Relaxed structures from a DFT study of an As vacancy near the interface of pseudomorphic In0.5Al0.5As on In0.5Ga0.5As(001)

They can include metastable forms and reference structures, such as a clean host or a free molecule. Learned potentials proposed many of the starting structures, and made any amorphous part.

A periodic cell (Al24As95Ga24In48, charge -2, net moment 1 μB), relaxed in r2SCAN:
191
Lattice="11.8138 0 0 0 11.8138 0 0 0 35.1779" pbc="T T T"
As 4.311 1.471 0.683
As 10.217 1.468 0.686
As 1.602 4.438 0.685
As 7.509 4.439 0.686
As 4.31 7.374 0.684
As 10.218 7.377 0.685
As 1.602 10.345 0.686
As 7.51 10.346 0.685
In 0.003 0 2.165
In 5.91 0.001 2.163
Ga 2.956 2.953 2.152
Ga 8.863 2.954 2.152
In 0.003 5.907 2.164
In 5.909 5.907 2.164
Ga 2.957 8.86 2.152
Ga 8.863 8.861 2.152
As 1.597 1.484 3.63
As 7.503 1.484 3.63
As 4.315 4.424 3.63
As 10.223 4.424 3.63
As 1.597 7.391 3.63
As 7.503 7.391 3.63
As 4.316 10.331 3.63
As 10.222 10.331 3.63
Ga 2.956 0.001 5.096
Ga 8.863 0.001 5.096
In 0.003 2.954 5.115
In 5.909 2.954 5.115
Ga 2.956 5.908 5.097
Ga 8.863 5.908 5.095
In 0.003 8.861 5.114
In 5.91 8.861 5.116
As 4.314 1.47 6.574
As 10.222 1.468 6.574
As 1.596 4.441 6.573
As 7.504 4.44 6.572
As 4.316 7.374 6.575
As 10.222 7.376 6.572
As 1.597 10.348 6.572
As 7.504 10.348 6.573
Ga 2.954 2.957 8.044
Ga 8.862 2.954 8.042
Ga 2.956 8.863 8.042
Ga 8.863 8.862 8.042
In 0.003 0 8.065
In 5.909 0.001 8.064
In 0.002 5.909 8.064
In 5.91 5.904 8.066
As 1.595 1.49 9.518
As 7.502 1.489 9.517
As 4.315 4.42 9.521
As 10.221 4.422 9.516
As 1.596 7.397 9.517
As 7.503 7.396 9.515
As 4.313 10.33 9.517
As 10.223 10.327 9.519
Ga 2.957 0.006 10.991
Ga 8.862 0.002 10.989
In 5.902 2.945 11.018
In 0 2.957 11.014
Ga 2.959 5.916 10.991
Ga 8.861 5.908 10.988
In 0.005 8.862 11.018
In 5.906 8.859 11.011
As 4.319 1.451 12.476
As 10.216 1.47 12.461
As 1.606 4.44 12.454
As 7.491 4.449 12.453
As 4.308 7.388 12.469
As 10.225 7.369 12.462
As 7.498 10.35 12.456
As 1.599 10.357 12.463
Ga 2.964 2.959 13.939
Ga 8.845 2.958 13.927
Ga 8.854 8.859 13.924
In 0.008 0.012 13.96
In 0.017 5.904 13.956
In 5.894 5.906 13.959
Ga 2.963 8.893 13.959
In 5.901 11.781 13.987
As 1.611 1.49 15.407
As 7.479 1.496 15.4
As 4.312 4.419 15.413
As 10.217 4.418 15.377
As 1.609 7.406 15.4
As 7.485 7.407 15.393
As 10.214 10.33 15.384
As 4.317 10.323 15.484
Ga 8.848 5.909 16.838
In 5.891 2.945 16.94
In 11.806 2.949 16.877
Ga 2.958 5.923 16.892
In 0.006 8.876 16.88
Ga 8.841 11.81 16.851
Ga 2.991 0.086 16.959
In 5.885 8.785 16.981
As 10.226 1.436 18.312
As 7.528 4.448 18.312
As 1.551 4.474 18.301
As 10.172 7.416 18.295
As 1.63 10.328 18.332
As 7.461 10.384 18.339
As 4.221 1.658 18.494
As 4.375 7.211 18.467
Al 8.853 2.933 19.748
In 5.871 0.09 19.813
In 11.771 5.95 19.758
Al 2.974 8.798 19.777
Al 8.81 8.87 19.778
In 0.02 11.8 19.803
Al 2.921 3.389 20.104
In 5.813 5.482 20.096
As 1.596 1.529 21.205
As 10.206 4.419 21.221
As 1.657 7.29 21.233
As 7.473 7.341 21.178
As 4.302 10.323 21.224
As 10.197 10.327 21.231
As 7.424 1.609 21.282
Al 2.993 5.342 22.307
In 5.73 3.516 22.394
Al 2.968 0.06 22.644
Al 8.79 0.023 22.654
In 11.77 2.907 22.705
Al 8.862 5.937 22.668
In 0.051 8.837 22.661
In 5.865 8.77 22.681
As 4.369 1.64 23.966
As 4.202 7.18 23.964
As 1.566 4.396 24.136
As 7.535 4.455 24.139
As 10.228 7.404 24.135
As 7.465 10.322 24.111
As 1.641 10.352 24.11
As 10.169 1.429 24.158
In 5.878 0.084 25.481
Al 2.957 2.931 25.534
In 5.89 5.936 25.534
Al 2.994 8.78 25.475
Al 8.845 2.954 25.581
In 0.004 5.911 25.581
Al 8.848 8.875 25.571
In 0.012 11.789 25.582
As 1.615 1.469 27.044
As 7.491 1.477 27.05
As 4.305 4.423 27.029
As 1.624 7.391 27.037
As 7.499 7.394 27.046
As 4.306 10.337 26.962
As 10.212 4.423 27.058
As 10.21 10.327 27.061
Al 8.854 0.004 28.499
In 0.015 2.953 28.505
In 5.893 2.959 28.505
Al 2.966 5.9 28.486
Al 8.852 5.908 28.496
In 0.012 8.849 28.505
In 5.902 8.897 28.475
Al 2.962 11.785 28.471
As 4.299 1.455 29.974
As 10.215 1.474 29.981
As 1.614 4.437 29.985
As 7.505 4.435 29.985
As 4.312 7.393 29.965
As 10.213 7.373 29.982
As 1.61 10.337 29.981
As 7.508 10.346 29.986
In 0.004 -0.001 31.444
Al 2.958 2.945 31.433
Al 8.862 2.955 31.436
In 0.003 5.903 31.449
In 5.905 5.918 31.441
Al 2.959 8.856 31.435
Al 8.863 8.86 31.435
In 5.907 0.003 31.451
As 1.604 1.481 32.923
As 7.512 1.485 32.924
As 4.308 4.425 32.917
As 10.214 4.423 32.925
As 1.606 7.388 32.922
As 7.511 7.391 32.923
As 4.307 10.329 32.925
As 10.216 10.331 32.921
Al 2.956 -0.001 34.382
Al 8.864 0 34.38
In 0.003 2.952 34.398
In 5.91 2.958 34.395
Al 2.956 5.904 34.38
Al 8.863 5.908 34.381
In 0.004 8.86 34.395
In 5.91 8.861 34.398

A periodic cell (Al24As95Ga24In48, charge -2, net moment 1 μB), relaxed in r2SCAN:
191
Lattice="11.8138 0 0 0 11.8138 0 0 0 35.1779" pbc="T T T"
As 4.304 1.47 0.68
As 10.209 1.467 0.681
As 1.595 4.439 0.681
As 7.5 4.438 0.681
As 4.302 7.373 0.679
As 10.211 7.376 0.682
As 1.594 10.344 0.682
As 7.503 10.346 0.682
In 5.904 0.002 2.162
In 11.81 0.001 2.163
Ga 2.951 2.954 2.15
Ga 8.856 2.953 2.15
In 5.903 5.907 2.162
In 11.811 5.908 2.163
Ga 2.95 8.859 2.15
Ga 8.857 8.861 2.151
As 1.593 1.484 3.629
As 7.499 1.483 3.631
As 4.311 4.423 3.63
As 10.219 4.422 3.628
As 1.593 7.39 3.631
As 7.499 7.39 3.628
As 4.312 10.329 3.628
As 10.218 10.33 3.63
Ga 2.954 0 5.096
Ga 8.861 0 5.098
In 0.001 2.954 5.116
In 5.906 2.954 5.117
Ga 2.954 5.907 5.099
Ga 8.86 5.907 5.096
In 0 8.861 5.117
In 5.907 8.86 5.117
As 4.313 1.467 6.576
As 10.223 1.466 6.576
As 1.596 4.439 6.578
As 7.503 4.439 6.575
As 4.316 7.372 6.578
As 10.22 7.374 6.575
As 1.595 10.347 6.575
As 7.503 10.345 6.577
Ga 8.864 2.953 8.045
Ga 2.956 8.862 8.046
Ga 8.864 8.86 8.05
In 0.004 0 8.072
In 5.91 0 8.068
Ga 2.958 2.954 8.05
In 0.002 5.909 8.068
In 5.91 5.903 8.073
As 1.598 1.488 9.526
As 7.507 1.486 9.52
As 4.32 4.415 9.531
As 10.224 4.419 9.521
As 1.597 7.397 9.521
As 7.506 7.394 9.524
As 4.316 10.327 9.522
As 10.226 10.325 9.527
Ga 2.962 0.003 11
Ga 8.866 0.002 10.998
In 5.915 2.942 11.028
In 0.005 2.958 11.023
Ga 2.959 5.913 10.996
Ga 8.866 5.904 10.998
In 0.01 8.861 11.027
In 5.909 8.859 11.021
As 4.327 1.451 12.482
As 10.223 1.47 12.472
As 1.605 4.445 12.467
As 7.507 4.44 12.47
As 4.312 7.38 12.474
As 10.231 7.365 12.471
As 1.608 10.35 12.476
As 7.502 10.351 12.467
Ga 2.974 2.965 13.943
Ga 8.858 8.855 13.931
In 0.018 0.014 13.967
Ga 8.867 2.958 13.955
In 0.014 5.905 13.981
In 5.895 5.895 13.964
Ga 2.972 8.879 13.971
In 5.908 11.786 14.001
As 1.627 1.497 15.406
As 7.48 1.51 15.419
As 4.32 4.413 15.431
As 10.238 4.411 15.427
As 1.624 7.389 15.424
As 7.491 7.389 15.393
As 10.224 10.327 15.383
As 4.325 10.315 15.487
Ga 8.855 0.003 16.839
In 0.068 2.97 16.923
Ga 2.97 5.902 16.934
Ga 8.826 5.892 16.867
In 0.016 8.874 16.88
Ga 3.012 0.096 16.95
In 5.891 2.95 16.983
In 5.891 8.765 16.973
As 10.244 1.456 18.289
As 10.185 7.399 18.285
As 1.629 10.359 18.315
As 7.484 10.362 18.307
As 1.656 4.431 18.419
As 7.47 4.491 18.389
As 4.222 1.64 18.521
As 4.379 7.222 18.493
Al 8.871 2.946 19.725
In 11.78 5.929 19.746
In 0.013 0 19.794
In 5.884 0.046 19.772
Al 2.967 8.839 19.759
Al 8.843 8.879 19.755
Al 3.005 3.315 20.325
In 5.82 5.623 20.252
As 7.522 1.502 21.203
As 10.207 4.422 21.221
As 1.565 7.407 21.192
As 7.533 7.417 21.222
As 4.302 10.334 21.227
As 10.199 10.334 21.216
As 1.568 1.493 21.255
In 5.721 3.268 22.13
Al 2.913 5.567 22.23
Al 2.954 0.037 22.671
In 11.766 2.925 22.722
Al 8.845 5.915 22.677
In 5.868 8.807 22.693
In 11.805 8.866 22.687
Al 8.822 11.812 22.659
As 4.36 1.637 23.957
As 7.419 4.383 24.012
As 4.194 7.209 23.95
As 1.592 4.449 24.089
As 1.614 10.343 24.131
As 7.467 10.342 24.129
As 10.159 1.441 24.162
As 10.205 7.385 24.15
In 5.866 0.1 25.49
Al 2.954 2.962 25.504
Al 8.782 2.969 25.528
In 5.872 5.898 25.481
Al 2.972 8.777 25.482
In 0.009 5.905 25.578
Al 8.831 8.866 25.576
In 11.81 11.803 25.592
As 1.61 1.494 27.023
As 7.479 1.492 27.047
As 4.292 4.43 27.023
As 10.176 4.421 27.017
As 1.61 7.391 27.046
As 7.466 7.37 27.016
As 4.294 10.338 26.954
As 10.195 10.327 27.059
Al 8.839 0.008 28.491
In 5.878 2.965 28.5
In 11.797 2.958 28.477
Al 2.953 5.9 28.487
Al 8.834 5.905 28.474
In 5.886 8.884 28.458
In 11.81 8.854 28.505
Al 2.948 11.796 28.455
As 4.286 1.457 29.965
As 10.202 1.476 29.972
As 1.589 4.433 29.97
As 7.494 4.438 29.977
As 4.3 7.392 29.962
As 10.194 7.37 29.969
As 1.6 10.346 29.971
As 7.492 10.34 29.969
In 5.894 0 31.44
In 11.807 0.004 31.437
Al 2.939 2.945 31.422
Al 8.85 2.957 31.429
In 5.897 5.92 31.438
In 11.802 5.904 31.44
Al 2.947 8.861 31.428
Al 8.849 8.859 31.424
As 1.593 1.482 32.92
As 7.5 1.482 32.915
As 4.295 4.424 32.906
As 10.203 4.423 32.92
As 1.593 7.389 32.913
As 7.503 7.392 32.92
As 4.297 10.33 32.92
As 10.204 10.33 32.911
Al 2.947 0 34.379
Al 8.854 0 34.373
In 5.899 2.958 34.387
In 11.807 2.954 34.395
Al 2.946 5.905 34.371
Al 8.854 5.908 34.379
In 5.901 8.862 34.395
In 11.807 8.862 34.39

A periodic cell (Al24As95Ga24In48, charge -2, net moment 1 μB), relaxed in r2SCAN:
191
Lattice="11.8138 0 0 0 11.8138 0 0 0 35.1779" pbc="T T T"
As 4.324 1.491 0.688
As 10.23 1.49 0.69
As 1.616 4.461 0.687
As 7.523 4.461 0.69
As 4.324 7.398 0.692
As 10.23 7.396 0.689
As 1.616 10.368 0.689
As 7.522 10.367 0.688
In 0.006 0.009 2.169
In 5.913 0.009 2.169
Ga 2.961 2.966 2.156
Ga 8.868 2.965 2.157
In 0.006 5.916 2.169
In 5.913 5.916 2.169
Ga 2.961 8.873 2.157
Ga 8.867 8.872 2.157
As 1.6 1.489 3.63
As 7.508 1.489 3.63
As 4.319 4.428 3.632
As 10.226 4.428 3.633
As 1.601 7.396 3.631
As 7.506 7.395 3.631
As 4.32 10.334 3.633
As 10.226 10.335 3.632
In 5.904 2.947 5.117
In 11.809 2.945 5.117
Ga 2.951 5.903 5.098
Ga 8.856 5.901 5.099
In 5.902 8.85 5.12
In 11.811 8.854 5.117
Ga 2.95 11.808 5.097
Ga 8.858 11.81 5.098
As 4.31 1.455 6.569
As 10.217 1.455 6.576
As 1.59 4.428 6.569
As 7.497 4.428 6.575
As 4.309 7.359 6.578
As 10.217 7.363 6.57
As 1.591 10.336 6.573
As 7.499 10.335 6.569
Ga 2.941 2.93 8.036
Ga 8.848 2.932 8.045
Ga 2.94 8.839 8.045
Ga 8.849 8.839 8.038
In 5.89 5.877 8.073
In 11.799 5.884 8.061
In 5.894 11.79 8.061
In 11.802 11.79 8.069
As 1.587 1.463 9.513
As 7.487 1.457 9.513
As 4.294 4.378 9.518
As 10.207 4.396 9.514
As 1.578 7.365 9.514
As 7.489 7.37 9.509
As 4.302 10.301 9.514
As 10.207 10.295 9.515
In 5.878 2.898 11.019
In 11.8 2.922 11.007
Ga 2.927 5.863 10.984
Ga 8.834 5.872 10.985
In 5.888 8.824 11.01
In 11.788 8.816 11.017
Ga 2.939 11.781 10.988
Ga 8.836 11.772 10.986
As 10.197 1.429 12.438
As 7.463 4.407 12.443
As 4.298 7.315 12.438
As 1.582 10.303 12.447
As 4.301 1.4 12.483
As 1.567 4.406 12.468
As 10.186 7.33 12.464
As 7.479 10.304 12.465
Ga 2.946 2.919 13.935
Ga 8.818 2.904 13.903
Ga 2.935 8.792 13.906
In 11.785 11.766 13.929
In 5.872 5.856 13.969
In 11.76 5.852 13.977
Ga 8.814 8.8 13.951
In 5.875 11.723 14.005
As 1.576 1.429 15.364
As 7.476 1.447 15.386
As 4.29 4.372 15.42
As 10.114 4.382 15.391
As 7.465 7.325 15.432
As 1.562 7.359 15.379
As 4.321 10.149 15.428
As 10.193 10.279 15.379
In 11.735 2.894 16.803
Ga 2.95 11.708 16.78
Ga 8.821 11.752 16.848
In 5.972 2.974 16.931
Ga 2.919 5.897 16.875
In 11.776 8.811 16.883
Ga 8.73 5.798 16.972
In 5.855 8.648 17.053
As 4.313 1.364 18.179
As 1.495 4.394 18.221
As 10.18 1.428 18.295
As 10.169 7.341 18.322
As 1.581 10.313 18.294
As 7.484 10.277 18.334
As 7.283 4.535 18.549
As 4.291 7.1 18.551
Al 3.056 2.986 19.542
Al 8.805 2.978 19.697
Al 2.946 8.815 19.738
In 0.032 0.03 19.776
In 11.802 5.888 19.775
Al 8.795 8.773 19.845
In 5.896 11.806 19.768
In 4.641 4.988 20.496
As 7.343 7.194 21.046
As 1.692 1.569 21.134
As 7.502 1.508 21.207
As 10.19 4.416 21.218
As 1.557 7.431 21.236
As 4.31 10.303 21.219
As 10.196 10.359 21.195
In 5.944 3.244 22.497
Al 3.005 0.072 22.61
In 0.08 3.017 22.627
Al 8.831 6.012 22.592
Al 3.134 6.086 22.62
In 6.037 8.825 22.585
Al 8.884 0.054 22.658
In 11.805 8.94 22.693
As 4.376 1.627 24.005
As 1.72 4.534 24.044
As 10.267 1.541 24.11
As 7.58 4.512 24.146
As 10.224 7.422 24.129
As 1.643 10.428 24.117
As 7.537 10.389 24.116
As 4.376 7.527 24.187
In 5.937 0.117 25.503
Al 3.005 3.024 25.522
In 0.076 5.965 25.532
In 0.034 0.066 25.585
Al 8.917 3.021 25.572
In 5.95 5.97 25.581
Al 8.89 8.918 25.576
Al 2.998 8.975 25.6
As 7.55 1.541 27.038
As 1.651 1.561 27.036
As 4.339 4.48 27.047
As 10.28 4.495 27.044
As 1.645 7.457 27.046
As 4.357 10.458 27.05
As 7.545 7.452 27.07
As 10.248 10.387 27.059
Al 2.988 0.084 28.508
Al 8.889 0.054 28.5
In 0.045 3.014 28.514
In 5.943 3.007 28.505
Al 2.989 5.964 28.496
Al 8.907 5.963 28.499
In 0.033 8.908 28.517
In 5.934 8.938 28.503
As 4.341 1.535 30
As 10.247 1.523 29.983
As 1.643 4.493 29.995
As 7.549 4.487 29.982
As 4.337 7.438 29.98
As 10.245 7.427 29.998
As 1.638 10.401 29.982
As 7.542 10.398 29.994
Al 8.888 2.995 31.441
In 5.935 5.954 31.445
Al 2.978 8.908 31.44
Al 8.884 8.904 31.447
In 0.024 0.041 31.454
In 5.93 0.044 31.461
Al 2.983 3.006 31.453
In 0.027 5.947 31.463
As 1.627 1.522 32.928
As 7.536 1.523 32.929
As 4.336 4.471 32.931
As 10.237 4.459 32.931
As 1.629 7.432 32.929
As 7.533 7.427 32.929
As 4.329 10.367 32.93
As 10.237 10.369 32.93
Al 2.968 0.029 34.387
Al 8.876 0.029 34.387
In 0.016 2.978 34.405
In 5.924 2.982 34.404
Al 2.971 5.939 34.388
Al 8.876 5.934 34.386
In 0.015 8.887 34.405
In 5.921 8.886 34.404

A periodic cell (Al24As95Ga24In48, charge +3), relaxed in r2SCAN:
191
Lattice="11.8138 0 0 0 11.8138 0 0 0 35.1779" pbc="T T T"
As 4.303 1.474 0.71
As 10.21 1.474 0.712
As 1.6 4.449 0.71
As 7.507 4.449 0.712
As 4.303 7.381 0.713
As 10.21 7.38 0.71
As 1.6 10.355 0.711
As 7.507 10.355 0.71
In 5.902 0.004 2.182
In 11.809 0.004 2.183
Ga 2.95 2.958 2.17
Ga 8.857 2.958 2.171
In 5.903 5.911 2.183
In 11.81 5.911 2.182
Ga 2.95 8.865 2.171
Ga 8.856 8.864 2.17
As 1.593 1.484 3.634
As 7.499 1.483 3.634
As 4.31 4.425 3.634
As 10.217 4.425 3.634
As 1.593 7.39 3.634
As 7.5 7.391 3.634
As 4.31 10.331 3.634
As 10.216 10.332 3.634
In 5.902 2.951 5.097
In 11.809 2.95 5.098
Ga 2.95 5.904 5.082
Ga 8.857 5.905 5.082
In 5.903 8.857 5.099
In 11.809 8.857 5.097
Ga 2.949 11.811 5.081
Ga 8.856 11.811 5.082
As 4.309 1.464 6.553
As 10.216 1.465 6.555
As 1.594 4.429 6.555
As 7.5 4.43 6.553
As 4.31 7.37 6.556
As 10.216 7.372 6.554
As 1.593 10.337 6.554
As 7.5 10.337 6.555
Ga 2.949 2.941 7.997
Ga 8.855 2.945 7.997
In 5.905 5.897 8.013
In 11.81 5.898 8.01
Ga 2.949 8.85 7.997
Ga 8.857 8.851 7.998
In 5.902 11.805 8.011
In 11.81 11.804 8.012
As 1.593 1.467 9.478
As 7.5 1.469 9.476
As 4.312 4.407 9.474
As 10.216 4.414 9.474
As 1.591 7.376 9.476
As 7.502 7.376 9.477
As 4.309 10.319 9.473
As 10.217 10.32 9.477
In 5.904 2.934 10.931
In 11.805 2.936 10.923
Ga 2.951 5.885 10.906
Ga 8.861 5.894 10.915
In 5.905 8.849 10.924
In 11.808 8.845 10.929
Ga 2.949 11.792 10.914
Ga 8.856 11.798 10.914
As 4.312 1.442 12.4
As 10.216 1.453 12.398
As 1.59 4.414 12.391
As 7.505 4.415 12.397
As 4.311 7.355 12.385
As 10.216 7.364 12.405
As 1.592 10.321 12.403
As 7.503 10.321 12.4
Ga 2.937 2.917 13.817
Ga 8.857 2.929 13.832
In 0.007 5.892 13.841
In 5.918 5.9 13.834
Ga 2.947 8.819 13.819
Ga 8.861 8.848 13.843
In 11.802 11.788 13.848
In 5.911 11.788 13.851
As 1.59 1.453 15.324
As 7.506 1.457 15.327
As 4.308 4.402 15.284
As 10.226 4.406 15.315
As 1.591 7.371 15.334
As 7.501 7.368 15.333
As 4.315 10.272 15.307
As 10.217 10.312 15.336
In 5.886 2.94 16.727
Ga 2.962 5.861 16.712
Ga 8.893 5.904 16.745
Ga 2.932 11.73 16.713
In 11.795 2.92 16.769
In 5.911 8.838 16.793
In 11.808 8.84 16.791
Ga 8.859 11.793 16.77
As 4.34 1.381 18.189
As 7.527 4.366 18.224
As 10.212 1.452 18.27
As 1.59 4.453 18.269
As 4.253 7.333 18.287
As 10.216 7.363 18.278
As 1.598 10.315 18.271
As 7.509 10.322 18.272
Al 2.625 2.578 19.36
In 6.21 6.173 19.475
Al 8.887 2.941 19.726
Al 2.955 8.874 19.748
Al 8.891 8.877 19.725
In 5.895 11.756 19.738
In 11.805 11.786 19.724
In 11.771 5.88 19.763
As 7.529 1.439 21.166
As 1.582 1.49 21.239
As 10.182 4.417 21.22
As 1.575 7.394 21.2
As 4.295 10.324 21.22
As 10.224 10.334 21.22
As 7.538 7.445 21.276
In 11.77 2.973 22.701
Al 8.894 5.922 22.69
In 5.904 8.923 22.723
In 11.799 8.896 22.735
Al 2.95 11.795 22.667
Al 8.888 11.804 22.696
In 6.212 2.689 22.995
Al 2.623 6.293 23.068
As 4.253 1.494 24.151
As 10.21 1.478 24.169
As 1.582 4.432 24.17
As 7.531 4.524 24.214
As 10.212 7.388 24.173
As 4.353 7.456 24.249
As 1.599 10.381 24.171
As 7.512 10.379 24.174
Al 8.859 8.882 25.641
In 5.91 0.021 25.688
In 11.807 0.021 25.684
Al 2.959 2.996 25.681
Al 8.888 2.969 25.663
In 11.792 5.943 25.711
Al 2.941 8.937 25.687
In 5.893 5.92 25.759
As 1.6 1.517 27.102
As 7.509 1.522 27.105
As 4.296 4.428 27.148
As 10.216 4.432 27.128
As 1.603 7.431 27.112
As 7.517 7.432 27.119
As 10.208 10.338 27.104
As 4.307 10.372 27.133
Al 2.946 0.041 28.59
Al 8.86 0.016 28.57
In 0.007 2.968 28.631
In 5.916 2.962 28.639
Al 2.941 5.939 28.593
Al 8.859 5.933 28.586
In 5.911 8.889 28.627
In 11.805 8.886 28.622
As 10.206 1.475 30.036
As 1.602 4.47 30.048
As 7.514 4.468 30.044
As 4.301 7.393 30.041
As 10.21 7.388 30.044
As 1.602 10.376 30.037
As 7.515 10.379 30.043
As 4.301 1.483 30.054
In 5.905 0.014 31.545
In 11.809 0.016 31.538
Al 2.951 2.976 31.511
Al 8.861 2.968 31.503
In 5.904 5.926 31.539
In 11.807 5.925 31.546
Al 2.949 8.882 31.503
Al 8.858 8.878 31.504
As 1.601 1.505 32.966
As 7.511 1.505 32.967
As 4.304 4.434 32.969
As 10.208 4.428 32.969
As 1.603 7.414 32.966
As 7.509 7.412 32.966
As 4.301 10.336 32.969
As 10.209 10.337 32.968
Al 2.949 0.011 34.424
Al 8.857 0.011 34.425
Al 2.95 5.92 34.425
Al 8.856 5.917 34.424
In 5.905 2.965 34.455
In 11.81 2.963 34.455
In 5.903 8.87 34.455
In 11.811 8.871 34.455

A periodic cell (Al24As95Ga24In48, charge +2, net moment 1 μB), relaxed in r2SCAN:
191
Lattice="11.8138 0 0 0 11.8138 0 0 0 35.1779" pbc="T T T"
As 4.311 1.493 0.686
As 10.216 1.489 0.691
As 1.603 4.456 0.689
As 7.508 4.455 0.69
As 4.309 7.397 0.692
As 10.217 7.397 0.689
As 1.602 10.362 0.69
As 7.51 10.362 0.689
In 5.904 0.014 2.162
In 11.811 0.012 2.164
Ga 2.953 2.967 2.156
Ga 8.858 2.966 2.158
In 5.904 5.92 2.164
In 11.811 5.92 2.163
Ga 2.952 8.874 2.159
Ga 8.859 8.873 2.158
As 1.599 1.483 3.625
As 7.505 1.483 3.627
As 4.317 4.431 3.627
As 10.224 4.431 3.627
As 1.599 7.389 3.627
As 7.505 7.39 3.627
As 4.318 10.338 3.627
As 10.224 10.338 3.627
In 11.812 2.95 5.104
In 5.905 2.951 5.103
Ga 2.954 5.904 5.096
Ga 8.859 5.905 5.095
In 5.905 8.856 5.106
In 11.812 8.858 5.103
Ga 2.953 11.811 5.094
Ga 8.86 11.811 5.096
As 4.319 1.46 6.562
As 10.227 1.459 6.566
As 1.602 4.419 6.564
As 7.507 4.42 6.564
As 4.32 7.364 6.568
As 10.226 7.368 6.563
As 1.6 10.328 6.564
As 7.509 10.327 6.564
Ga 2.956 2.932 8.035
Ga 8.862 2.935 8.034
In 0 5.888 8.041
Ga 2.954 8.841 8.034
Ga 8.863 8.841 8.035
In 0 11.793 8.047
In 5.907 11.795 8.041
In 5.907 5.883 8.05
As 1.605 1.45 9.504
As 7.508 1.451 9.5
As 4.322 4.388 9.51
As 10.228 4.399 9.5
As 1.6 7.358 9.502
As 7.512 7.358 9.503
As 4.321 10.305 9.5
As 10.228 10.303 9.507
In 0.002 2.921 10.976
In 5.91 2.906 10.992
Ga 2.954 5.869 10.968
Ga 8.869 5.874 10.973
In 0.001 8.822 10.988
In 5.91 8.828 10.977
Ga 2.959 11.776 10.973
Ga 8.86 11.779 10.971
As 10.226 1.434 12.432
As 1.596 4.394 12.441
As 7.511 4.394 12.437
As 4.321 7.333 12.429
As 1.607 10.295 12.442
As 7.506 10.298 12.442
As 4.328 1.409 12.456
As 10.229 7.334 12.452
Ga 2.961 2.906 13.891
Ga 8.864 2.906 13.899
In 0.005 5.857 13.935
In 5.916 5.868 13.911
Ga 2.96 8.798 13.898
Ga 8.857 8.813 13.909
In 5.905 11.734 13.948
In 11.81 11.765 13.903
As 1.605 1.427 15.356
As 7.504 1.436 15.367
As 4.317 4.38 15.36
As 10.201 4.386 15.388
As 1.615 7.337 15.39
As 7.498 7.342 15.387
As 4.343 10.194 15.406
As 10.225 10.28 15.366
In 11.804 2.893 16.817
In 5.942 2.951 16.828
Ga 3.01 5.877 16.84
In 0 8.807 16.843
Ga 2.949 11.705 16.77
Ga 8.857 11.757 16.815
Ga 8.829 5.865 16.866
In 5.898 8.704 16.963
As 4.357 1.362 18.212
As 10.223 1.414 18.281
As 1.587 4.432 18.296
As 10.215 7.34 18.309
As 1.616 10.276 18.297
As 7.498 10.298 18.3
As 7.458 4.421 18.363
As 4.361 7.158 18.488
Al 2.682 2.599 19.416
Al 8.852 2.901 19.713
In 11.795 11.736 19.747
In 11.77 5.857 19.807
Al 3.001 8.814 19.752
Al 8.827 8.804 19.758
In 5.939 11.78 19.797
In 5.78 5.51 20.162
As 1.562 1.47 21.224
As 7.462 1.541 21.225
As 10.143 4.414 21.223
As 7.452 7.331 21.206
As 1.568 7.405 21.209
As 4.3 10.324 21.222
As 10.157 10.33 21.218
In 5.801 3.341 22.33
Al 2.997 0.046 22.668
Al 8.831 0.053 22.676
In 11.771 2.994 22.669
Al 8.844 5.958 22.704
In 5.95 8.892 22.671
In 11.793 8.932 22.719
Al 2.718 6.244 22.986
As 4.354 1.683 23.952
As 10.212 1.497 24.142
As 1.581 4.458 24.141
As 7.466 4.463 24.096
As 1.618 10.414 24.138
As 7.503 10.397 24.145
As 10.213 7.423 24.155
As 4.363 7.479 24.227
In 5.894 0.156 25.512
In 0.004 0.046 25.633
Al 2.995 2.996 25.572
Al 8.832 2.992 25.565
Al 8.857 8.913 25.608
Al 2.953 8.965 25.643
In 5.942 5.913 25.656
In 11.794 5.969 25.658
As 1.62 1.55 27.046
As 4.332 10.461 27.033
As 7.502 1.539 27.057
As 4.3 4.46 27.078
As 10.189 4.452 27.057
As 7.512 7.449 27.079
As 1.61 7.454 27.077
As 10.214 10.372 27.075
Al 8.853 0.046 28.519
Al 2.956 0.069 28.524
In 0.002 3.001 28.537
Al 2.954 5.956 28.532
Al 8.859 5.953 28.53
In 5.901 8.943 28.524
In 5.908 2.994 28.557
In 11.809 8.908 28.565
As 4.305 1.514 30.012
As 10.213 1.51 29.988
As 1.6 4.485 29.998
As 7.511 4.483 30.002
As 4.31 7.437 29.983
As 10.211 7.411 30.007
As 1.611 10.399 29.993
As 7.511 10.395 30
In 5.905 0.037 31.484
In 11.811 0.041 31.474
Al 2.949 2.997 31.462
Al 8.862 2.991 31.456
In 11.812 5.943 31.486
In 5.904 5.958 31.469
Al 2.953 8.904 31.454
Al 8.856 8.899 31.458
As 1.602 1.518 32.934
As 7.513 1.518 32.934
As 4.307 4.464 32.929
As 10.213 4.452 32.937
As 1.606 7.428 32.931
As 7.51 7.425 32.935
As 4.306 10.361 32.937
As 10.214 10.363 32.931
Al 2.95 0.028 34.394
Al 8.859 0.027 34.393
In 5.904 2.985 34.404
In 11.81 2.979 34.413
Al 2.951 5.937 34.394
Al 8.857 5.933 34.394
In 5.903 8.887 34.412
In 11.811 8.888 34.408
